B3LYP-D4/C-PCM run on third intermediate in the aqueous cleavage of the Ge-O bond of Ge(OH)-OGeOH (a cluster model of GeO) by acid hydrolysis with H3O⁺, 3 further explicit waters, etchant at 1 mol/L, associative path; at this point: adduct finished: d(Ge–O) for the bond to the leaving group = 2.168 Å
B3LYP-D4/C-PCM run on second transition state in the aqueous cleavage of the Ge-O bond of Ge(OH)3-OSiH3 (a cluster model of SiGe's oxide) by acid hydrolysis with H3O⁺, 1 further explicit water, etchant at 1 mol/L, associative path; at this point: H transfer finished: d(Ge–O) for the bond to the leaving group = 1.903 Å, unsigned wavenumber of the imaginary mode = 426 cm-1
B3LYP-D4/C-PCM run on second intermediate in the aqueous cleavage of the Ge-O bond of GeF3-OSi(OH)3 (a cluster model of a silicate of Ge) by water, 3 further explicit waters, in pure water, associative path; at this point: adduct finished: d(Ge–O) for the bond to the leaving group = 1.814 Å
B3LYP-D4/C-PCM run on first intermediate in the aqueous cleavage of the Ge-O bond of Ge(OH)₃-OGe(OH)₃ (a cluster model of GeO₂) by F⁻, 4 further explicit waters, etchant at 1 mol/L, associative path; at this point: adduct finished: d(Ge–O) for the bond to the leaving group = 1.847 Å, new Ge–F bond length = 1.891 Å, angle subtended at the central atom by the added group and the leaving group = 178 degrees